First-principles data

Q: What does r²SCAN on r²SCAN+rVV10 geometries give for a surface Zr atom (bonded to 6 O, and to O of the adsorbate; 1.3 Å below the adsorbate-free surface's top heavy atom) beside the adsorbed product of the step O-Hf(NEtMe)3* + H2O → O-Hf(NEtMe)2(OH)* + HNEtMe (earlier: Hf(NEtMe)4 binds at O-H and loses NEtMe as HNEtMe) on ZrO$_{2}$(-111) (monoclinic, hydroxylated, bridging OH at 4.5 nm⁻²) (0.75 nm⁻² coverage) (remark: the product may have lower forms)?
A: The atoms-in-molecules (AIM) charge on Zr in the ground state is 2.68 e.